[PBEsol+SOC] V2FeW (P4/mmm) (remark: doubtful: it includes the strain energy of another functional's geometry): E_mix (ref. VW and VFe, both Pm-3m) = -2.763 meV per atom
[PBEsol+SOC] V4FeW3 (Im-3m) (remark: doubtful: it includes the strain energy of another functional's geometry): E_mix (ref. VW and VFe, both Pm-3m) = -2.253 meV per atom